Calculated properties

the gas-phase reaction TaCl4(NMe2) → TaCl3(NMe2) + Cl was studied in a collision-limit estimate on ωB97M-V//PBE0-D3(BJ) (remark: not checked against measurements), where its log10 of the upper limit to the high-pressure-limit rate constant (s⁻¹) at 200 °C equals -22.6, its log10 of the upper limit to the high-pressure-limit rate constant (s⁻¹) at 300 °C equals -15.7 and its log10 of the upper limit to the high-pressure-limit rate constant (s⁻¹) at 400 °C equals -10.9.